First-principles data

Task: estimate the DFT-r2SCAN result for an O atom (bonded to 3 In and 1 Zn; 3.40 Å from the defect) at an O vacancy holding one H (charge -1; as H on metal; the missing O was bonded to 2 In and 2 Zn; nearest metals Ga at 1.6 Å, In at 1.6 Å, Zn at 2.1 Å, Ga at 3.2 Å and Zn at 3.4 Å) in amorphous oxide with a metal composition of In:Ga:Zn = 3:1:1 (remark: such values missed their lab check; a learned potential made the glass; it may ionize in a larger cell; metals trap two of the electrons, and in HSE06 such forms are almost never as stable as charge +1).
Answer: ¹⁷O quadrupolar coupling constant C_Q -1.76 MHz and electric field gradient asymmetry parameter 0.70

Task: estimate the HSE06 on r²SCAN geometries result for an O atom (bonded to 2 In and 1 Zn at 1.99 to 2.04 Å) in amorphous In-Ga-Zn oxide (In:Ga:Zn = 4:2:3) (defect-free, quenched sample 2) (remark: such values missed their lab check; a learned potential made the glass).
Answer: ¹⁷O quadrupolar coupling constant C_Q 6.20 MHz

Q: What does LAK on r²SCAN geometries give for an O atom (bonded to 1 In, 1 Ga and 1 Zn; 3.17 Å from the defect) at an O vacancy holding one H (charge -1; as H on metal; the missing O was bonded to 3 In; nearest metals In at 1.9 Å, In at 1.9 Å, In at 2.0 Å, Zn at 2.9 Å and Ga at 3.5 Å) in amorphous InGaZnO4 (cooled at 3 K/ps) (remark: such values missed their lab check; a learned potential made the glass; metals trap two of the electrons, and in HSE06 such forms are almost never as stable as charge +1; includes a lasting rearrangement of the glass)?
A: The ¹⁷O quadrupolar coupling constant C_Q is 3.70 MHz.

Task: estimate the HSE06 on r²SCAN geometries result for an O atom (bonded to 2 In and 1 Ga; to 2 In and 2 Ga without the defect; 3.87 Å from the defect) at interstitial H (charge +1; as a hydroxyl; nearest metals Zn at 2.4 Å, Ga at 2.5 Å, In at 2.6 Å, In at 2.7 Å and In at 2.7 Å) in amorphous oxide with a metal composition of In:Ga:Zn = 2:1:1 (remark: such values missed their lab check; a learned potential made the glass; the sign means little, as η is near 1).
Answer: ¹⁷O quadrupolar coupling constant C_Q -4.13 MHz